* Pt2Ni5 [I4/mmm]: r2SCAN meta-GGA net moment 0.60 μB per atom
* MnAgBr₃(010) [C2/m, monoclinic], 12.2 Å slab: HSE06 hybrid DFT net moment 1.00 μB per atom
* CoRu₂(0001) [P3̄m1, trigonal], 6.3 Å slab: MS-B86bl net moment 0.30 μB per atom
* SrFeO6I [P312]: BLYP (remark: not the ground state) net moment 0.56 μB per atom
* Co₃Si, slab model of the (100) surface, roughly 8 Å in thickness, outermost Co sites occupied by Ni: HSE06 hybrid DFT net moment 0.84 μB per atom
* Au₄Cr [I4/m, tetragonal]: DFT (PBEsol) net moment 0.73 μB per atom
* Fe5Co [P-3m1], (11-20) surface, 4.0 Å film: vdW-DF2 net moment 2.40 μB per atom
* fergusonite NbDyO₄: HSEsol net moment 0.83 μB per atom
* Fe₅O₈(100) [C2/m, monoclinic], 4.8 Å slab: DFT (PBEsol) net moment 0.78 μB per atom
* CoIr₄(110) [I4/m, tetragonal], 8.4 Å slab: DFT-LDA net moment 0.29 μB per atom
* CuNi₂(010) [C2/c, monoclinic], 8.6 Å slab: HSE06 hybrid DFT (remark: doubtful: the cells may be in different spin or electronic states, so their differences needn't come from the stated change) net moment 0.56 μB per atom
* rocksalt TmAs [Fm3̄m, cubic]: PBEsol+SOC net moment 0.71 μB per atom
* Ni₅Ir(101̄0) [P6̄2m, hexagonal], 15.0 Å slab: HSE06 hybrid DFT net moment 0.92 μB per atom
* PtSnVSe₆ [Cm, monoclinic], two-dimensional crystal, 2L: rVV10 net moment 0.11 μB per atom
* NiMnS₄ [C2/m, monoclinic], two-dimensional crystal, 1 monolayer: PBEsol+SOC net moment 0.46 μB per atom
* Fe₈N [I4/mmm, tetragonal]: r2SCAN meta-GGA net moment 2.28 μB per atom [observed: saturation moment per atom 2.58 μB (α'', body-centred tetragonal, per Fe atom)]
* VRhAs, (100) film, about 12 Å thick, with Sb for the outermost As: DFT (PBEsol) (remark: doubtful) net moment 0.03 μB per atom
* CoFe₃Mo [P1, triclinic]: r2SCAN+rVV10 (remark: doubtful) net moment 1.79 μB per atom
* MnTiSb(112̄0) [P6₃/mmc, hexagonal], 9.0 Å slab: DFT (PBEsol) (remark: doubtful) net moment 0.69 μB per atom
* CoSeBr [Pmmn, orthorhombic], two-dimensional crystal, 2L: DFT-LDA net moment 0.00 μB per atom
* NbTaFeO₆ [Cm, monoclinic]: DFT-LDA net moment 0.44 μB per atom
* Ni₂Co₂Pd₂Ge₃ [Amm2, orthorhombic]: DFT (PBEsol) net moment 0.04 μB per atom
* RhMnAs [P6₃mc, hexagonal]: r2SCAN meta-GGA net moment 1.21 μB per atom
* CrCuO₄ [Cmcm, orthorhombic]: r2SCAN meta-GGA net moment 0.17 μB per atom
* Pt₃Co₈ [C2/m, monoclinic]: vdW-DF2 net moment 1.30 μB per atom
* Mn₃Ti₂Te₄ [Cm, monoclinic]: HSE06 hybrid DFT (remark: doubtful) net moment 1.00 μB per atom
* Co₃Fe(101̄0) [P3̄m1, trigonal], 4.2 Å slab: HSE06 hybrid DFT net moment 2.23 μB per atom
* Fe8Pt [I4/mmm], (100) surface, 8.6 Å film: HSE06 hybrid DFT net moment 2.72 μB per atom
* Co₃CsO₆(010) [C2/m, monoclinic], 8.4 Å slab: HSE06 hybrid DFT net moment 0.40 μB per atom
* FeMn₄Hf₅(110) [P4/mmm, tetragonal], 8.8 Å slab: r2SCAN meta-GGA (remark: doubtful) net moment 1.07 μB per atom
* PtCoW(010) [Imm2, orthorhombic], 9.2 Å slab: DFT (PBEsol) net moment 0.19 μB per atom
* Fe₃Ta₂La(110) [P4/mmm, tetragonal], 6.4 Å slab: optPBE-vdW net moment 0.38 μB per atom